First-principles data

A zirconium vacancy in baddeleyite (ZrO$_{2}$) (charge -3, spin 1/2, about C1 symmetry, nucleus: Zr with 7 O at 2.06 to 2.28 Å, 4.08 Å from the atom with the most spin) was studied in r²SCAN on HSE06 geometries (remark: this charge is never the stable one; the isotropic part lacks core polarization; in a test radical the isotropic part was over 25% off the all-electron value), where its ⁹¹Zr anisotropic hyperfine coupling constant b (A∥ = a + 2b) equals -3.30 MHz.
An oxygen divacancy (V$_\text{O}$–V$_\text{O}$) in monoclinic HfZrO$_{4}$ (Pc) (polar orthorhombic phase, Hf and Zr in alternate (001) planes, charge -1, spin 1/2, on the O site with 2 Hf and 2 Zr at a mean 2.19 Å and the O site with 2 Hf and 2 Zr at a mean 2.19 Å, about C1 symmetry, nucleus: Zr with 6 O at 2.07 to 2.24 Å, 3.4 Å from the atom with the most spin) was studied in r²SCAN on HSE06 geometries (remark: hardly checked against measurements for such a metal; this charge is never the stable one; the orbital term is left out, and may be large; the isotropic part lacks core polarization; in a test radical the isotropic part was over 25% off the all-electron value), where its ⁹¹Zr anisotropic hyperfine coupling constant b (A∥ = a + 2b) equals -2.33 MHz.